Within r²SCAN+rVV10, Sr3CaO4 (R-3m) is found to have a crystallographic density Dx of 4.72 g/cm^3, a decomposition energy ΔEd (compound minus competing phases) of 21 meV/atom and a cohesive energy of 5.51 eV atom⁻¹. Within r²SCAN, EuRh₂P₂ (No. 139) is found to have a crystallographic density Dx of 7.92 g/cm^3, a decomposition energy ΔEd (compound minus competing phases) of 68 meV/atom, a cohesive energy of 5.06 eV atom⁻¹ and a density of states at the Fermi level of 0.54 per eV per atom. Lu(CN₂)F (No. 47) was studied in r²SCAN, where its crystallographic density Dx equals 4.78 g/cm^3, its decomposition energy ΔEd (compound minus competing phases) equals 43 meV/atom and its cohesive energy equals 6.28 eV atom⁻¹. Within r²SCAN+rVV10, CsAgF₅ (No. 129) is found to have a crystallographic density Dx of 4.38 g/cm^3, a decomposition energy ΔEd (compound minus competing phases) of 34 meV/atom and a cohesive energy of 2.89 eV atom⁻¹. Within r²SCAN, (ClO2F)2(Cl2)(ClF3)2 (P-1) is found to have a crystallographic density Dx of 2.13 g/cm^3, a decomposition energy ΔEd (compound minus competing phases) of 11 meV/atom and a cohesive energy of 1.87 eV atom⁻¹. Within r²SCAN+U, Ba₃CoO₅ (No. 140) is found to have a crystallographic density Dx of 5.92 g/cm^3. SrAl2Te4 (I422) was studied in GGA-PBE, where its crystallographic density Dx equals 4.54 g/cm^3, its decomposition energy ΔEd (compound minus competing phases) equals 13 meV/atom and its cohesive energy equals 3.43 eV atom⁻¹. Within r²SCAN, Mn₂SiN₃ (No. 9) is found to have a crystallographic density Dx of 4.62 g/cm^3, a cohesive energy of 5.06 eV atom⁻¹ and a density of states at the Fermi level of 0.167 per eV per atom. CeMg₂ZnIn₃ (No. 42) was studied in GGA-PBE, where its crystallographic density Dx equals 5.95 g/cm^3, its decomposition energy ΔEd (compound minus competing phases) equals 107 meV/atom, its cohesive energy equals 2.37 eV atom⁻¹ and its density of states at the Fermi level equals 1.31 per eV per atom. Mo2ZnN (Cmcm) was studied in GGA-PBE, where its crystallographic density Dx equals 8.89 g/cm^3, its decomposition energy ΔEd (compound minus competing phases) equals 92 meV/atom, its cohesive energy equals 4.87 eV atom⁻¹ and its density of states at the Fermi level equals 0.60 per eV per atom. Within r²SCAN+rVV10, CsSi₂O₃N (No. 74) is found to have a crystallographic density Dx of 3.89 g/cm^3, a decomposition energy ΔEd (compound minus competing phases) of -21 meV/atom and a cohesive energy of 5.87 eV atom⁻¹. Within r²SCAN, Li4SmTl4Pb (P4/m) is found to have a crystallographic density Dx of 8.76 g/cm^3, a decomposition energy ΔEd (compound minus competing phases) of 56 meV/atom and a density of states at the Fermi level of 0.39 per eV per atom. LaLu₃TeSe₅ (No. 1) was studied in optB86b-vdW, where its crystallographic density Dx equals 6.83 g/cm^3 and its decomposition energy ΔEd (compound minus competing phases) equals 66 meV/atom. Within r²SCAN, Ni₆SnSe₂ (No. 107) is found to have a crystallographic density Dx of 8.37 g/cm^3, a decomposition energy ΔEd (compound minus competing phases) of 49 meV/atom, a cohesive energy of 4.22 eV atom⁻¹ and a density of states at the Fermi level of 0.52 per eV per atom. Ba₂MnSnO₆ (No. 166) was studied in r²SCAN, where its crystallographic density Dx equals 6.53 g/cm^3, its decomposition energy ΔEd (compound minus competing phases) equals 75 meV/atom and its cohesive energy equals 5.23 eV atom⁻¹. Within r²SCAN, Y₁₂Pd₂In₃ (No. 139) is found to have a crystallographic density Dx of 5.54 g/cm^3, a decomposition energy ΔEd (compound minus competing phases) of 29 meV/atom, a cohesive energy of 4.27 eV atom⁻¹ and a density of states at the Fermi level of 0.81 per eV per atom.